Simulation summary

We ran r2SCAN on tetragonal TiPt₆Pd [P4/mmm, #123] (pressurized to 15 GPa) and found that its calculated E_gap is 0.00 eV.